Ca2TaWN4 [P-6m2] | isotropic Eliashberg theory in PBEsol | superconducting temperature by isotropic Eliashberg theory 8.4 K
Nb2CdC [R-3m] | isotropic Eliashberg theory in PBEsol | superconducting temperature by isotropic Eliashberg theory 0.3 K
BiPbRh2 [P-6m2] | isotropic Eliashberg theory in PBEsol | superconducting temperature by isotropic Eliashberg theory 0.0 K
CdAg4Pt4 [I4/mmm] | isotropic Eliashberg theory in PBEsol | superconducting temperature by isotropic Eliashberg theory 0.0 K
TaNb [Pm-3m] | isotropic Eliashberg theory in PBEsol | superconducting temperature by isotropic Eliashberg theory 10.7 K
Sc2NbMoC4 [R-3m] | isotropic Eliashberg theory in PBEsol | superconducting temperature by isotropic Eliashberg theory 10.1 K
Nb4C3H [Pm-3m] | isotropic Eliashberg theory in PBEsol | superconducting temperature by isotropic Eliashberg theory 4.6 K
PdH [P63mc] | isotropic Eliashberg theory in PBEsol | superconducting temperature by isotropic Eliashberg theory 4.1 K; vs experiment: PdH (NaCl type, Fm-3m): superconducting temperature 9 K
Ag3PdNa2 [R-3m] | isotropic Eliashberg theory in PBEsol | superconducting temperature by isotropic Eliashberg theory 0.0 K
CaN2 [I4/mmm] | isotropic Eliashberg theory in PBEsol | superconducting temperature by isotropic Eliashberg theory 0.9 K
ZrSc2P2H2 [R-3m] | isotropic Eliashberg theory in PBEsol | superconducting temperature by isotropic Eliashberg theory 0.0 K
Ru4Nb3Sc [Im-3m] | isotropic Eliashberg theory in PBEsol | superconducting temperature by isotropic Eliashberg theory 19.6 K